Simulation summary

At the r2SCAN+rVV10 level, the reaction O-ZnEt* → O-ZnH* + CH2=CH2 (β-hydride elimination; following O-H* + ZnEt2 → O-ZnEt* + C2H6; the grafted Zn is bonded to one O and one OH of the surface) on OH-covered wurtzite ZnO(0001) with 5.6 bridging OH groups per nm² (surface supercell of 1.08 nm²) (remark: the polar slab has an unscreened field) shows a zero-point correction to the activation barrier of -0.14 eV and a zero-point correction to the reaction energy (to the separated products) of -0.16 eV. According to rev-vdW-DF2, HCHO(ads) → CH2(ads) + O(ads) on the Ir(211) surface (remark: not checked against measurements) has a reaction energy (each species adsorbed separately) of -0.66 eV. At the optB88-vdW//rev-vdW-DF2 level, CH3N(CH2)CHCH(O)N(CH3)CH3 on Co(0001) (remark: the same calculation in rev-vdW-DF2 missed its lab check) shows a formation energy (against CH4(g), NH3(g), H2O(g) and H2(g)) of 5.58 eV. According to transition-state theory on HSE06-D3(BJ)//r2SCAN+rVV10, the reaction C6H11O* + H* → C6H12O at a full inhibitor layer of 3-hexyne (bound by hexyne + H* → C6H11*; 2.5 per nm²) on a-HfO2 slab with 6.7 surface OH per nm² (supercell area of 1.19 nm²) (remark: r2SCAN+rVV10 missed its lab check on layers' densities and losses; one patch of a glass that a learned potential made) has a log10 of the net rate per site in s⁻¹, ignoring competing reactions (150 °C) of -2.2, a log10 of the net rate per site in s⁻¹, ignoring competing reactions (250 °C) of 1.9, a log10 of the net rate per site in s⁻¹, ignoring competing reactions (350 °C) of 4.6 and a log10 of the net rate per site in s⁻¹, ignoring competing reactions (450 °C) of 6.6. According to r2SCAN, boron incorporated on the oxygen sublattice (B_{O}) in monoclinic zirconium dioxide (substitutional on Wyckoff letter e (multiplicity 4), CN(Zr) = 3, CN(O) = 1, overall mean neighbour distance 2.21 Å) has a Bader charge of the B atom (defect charge +5) of 2.40 e, a Bader charge of the B atom (defect charge +3) of 1.32 e, a Bader charge of the B atom (defect charge +1) of 0.32 e, a Bader charge of the B atom (defect charge 0) of -0.35 e, a Bader charge of the B atom (defect charge -1) of -0.65 e and a Bader charge of the B atom (defect charge -3) of -1.71 e. At the PBEsol on rescaled RPBE geometries level, C trapped at a vacancy in Ni (Fm-3m) (ferromagnetic, vacancies in equilibrium, under 1 bar each of CH4 and H2, if no compound forms) (remark: not checked against measurements) shows a log10 of the solubility in C atoms per host atom (100 °C) of -34.1, a log10 of the solubility in C atoms per host atom (400 °C) of -16.2 and a log10 of the solubility in C atoms per host atom (800 °C) of -7.7. According to rev-vdW-DF2//r2SCAN+rVV10, the reaction Al(CH3)2* + F* + CH4(g) → Al(CH3)3* + HF(g) at a top Al atom (originally bonded to 5 F) on α-AlF3(01-12) at its fivefold site (1.92 nm² cell) (remark: not checked against measurements; a state may be metastable; includes a rearrangement of the surface) has a reaction energy of the ligand's uptake of 2.80 eV. According to harmonic transition-state theory on RPBE//rev-vdW-DF2, Rh(C2H5)F2* dissociation into RhF2* and C2H5* on the Al/Rh-terminated RhAl(110) surface has a log10 of the forward rate constant in s⁻¹ (200 °C) of -2.7, a log10 of the forward rate constant in s⁻¹ (300 °C) of -0.1, a log10 of the forward rate constant in s⁻¹ (400 °C) of 1.7 and a log10 of the backward rate constant in s⁻¹ (300 °C, per site at unit coverages) of 4.5. At the B3LYP-D4/C-PCM level, the aqueous cleavage of the As-O bond of As(OH)2-OAs(OH)2 (a cluster model of the native oxide of a III-V compound of As) by OH⁻ (3 further explicit waters, etchant at 1 mol/L, associative path) (remark: this method missed its lab check) shows a Gibbs energy rise at 25 °C (between the two points that set ωB97M-V's barrier) of 65.6 kJ/mol. According to r2SCAN+rVV10, P42/nmc-phase Hf0.5Zr0.5O2 whose cation sites are 6.25% Al and whose O sites are 1.56% vacant, the vacancies compensating the dopant (film constrained in plane to the (001) net of the polar phase, biaxially strained by +1%, own lowest-energy orientation, alloy modeled by one Hf15Zr15Al2O63 SQS) (remark: the tetragonal cell is distorted, and is tetragonal only on average) has a mean Born effective charge of Al of 3.27 e, a mean Born effective charge of Hf of 5.10 e, a mean Born effective charge of Zr of 5.26 e and a mean Born effective charge of O of -2.57 e. According to r2SCAN+rVV10, tin incorporated on the cadmium sublattice (Sn_{Cd}) in wurtzite cadmium sulphide (P6_3mc, No. 186) has a distance from the Sn atom to its nearest neighbour, S (charge +2) of 2.41 Å and a displacement of the Sn atom from the lattice site (charge +2) of 0.01 Å. At the r2SCAN+rVV10 level, wz-GaN:Mg,Zr with 12.5% Mg and 12.5% Zr as percentages of all cation sites (relaxed lattice parameters and positions (zero stress), one Ga36Mg6Zr6N48 SQS, no configurational averaging) (remark: this method missed its lab check) shows an optical permittivity perpendicular to c of 5.66 and an optical permittivity along c of 5.88.